CH3CH2OH on the hfac-covered Rh(111) surface (1.3 hfac nm⁻²) (1.57 nm² cell, hfac: hexafluoroacetylacetonate) was studied in rev-vdW-DF2 (remark: this method missed its lab check on clean surfaces), where its energy of adsorption (negative = exothermic) equals -1.22 eV.
HCHO adsorbed on Ru(0001) precovered with 3.1 Me-amd per nm² (1.59 nm² cell, Me-amd: N,N'-dimethylacetamidinate) was studied in rev-vdW-DF2 (remark: this method missed its lab check on clean surfaces), where its energy of adsorption (negative = exothermic) equals -1.18 eV.
Within r2SCAN+rVV10//rev-vdW-DF2, O2* on Ir(211) with C5H5 preadsorbed at 1.6 nm⁻² (1.82 nm² cell) (remark: the same calculation in rev-vdW-DF2 missed its lab check on clean surfaces) is found to have an energy of adsorption (negative = exothermic) of -2.56 eV.
CF2 adsorbed on Ge(111), with one Cl on each top Ge atom (coverage 0.80 per nm², intact) was studied in rev-vdW-DF2//r2SCAN+rVV10 (remark: not checked against measurements; at best metastable, as a reacted form is lower in r2SCAN+rVV10), where its adsorption energy, defined as E(adsorbate/surface) − E(surface) − E(free adsorbate) equals -0.12 eV.
Within RPBE//rev-vdW-DF2, Mo((CH3)3CN)2(N(CH3)2)2 adsorbed on Mo(110) precovered with 4.6 CO per nm² (1.75 nm² cell) (remark: the same calculation in rev-vdW-DF2 missed its lab check on clean surfaces) is found to have an energy of adsorption (negative = exothermic) of -0.14 eV and an E_ads − E_ads(clean surface), positive if weaker of 0.29 eV.